First-principles data

When MnNiAs [P-62m, No. 189] is calculated with r²SCAN, the stabilization energy of the lowest collinear or noncollinear state relative to the ferromagnet is 24 meV per magnetic atom.
We ran r²SCAN+U on MnSnGeO<sub>6</sub> [P312, No. 149] and found that its stabilization energy of the lowest collinear or noncollinear state relative to the ferromagnet is 3 meV per magnetic atom.